Simulation summary

With r²SCAN, we obtain for Al replacing Ga (site 2 of 4) in Ga7NAs6 in I-4m2 (1 in 14) a substitution energy E_sub of -0.3 eV.
Calculations on the (100) surface of TaNa2CsS4 in I-42m (14.4 Å film) with TM yield an electron affinity (EA) of 3.4 eV.